PtSe2 monolayer supported on a polar α-In2Se3-like In2Te3 monolayer, 2×2 on (√3×√3)R30°, polar layer strained, dipole toward PtSe2 minus dipole away from PtSe2 by optB86b-vdW (remark: not checked against measurements; sensitive to the choice of valence shells) → (E_final − E_initial)/A 1.21 meV/Å²